O vacancy near the interface of SiO2 on Si-strained Si0.5Ge0.5(001), 0.1 Å into the Si0.5Ge0.5 from interface 2, site bonded to 2 Si / HISS (remark: one site in one model; shallow levels aren't counted) / stable charge state q for EF anywhere in the Si0.5Ge0.5 band gap: 0.00 e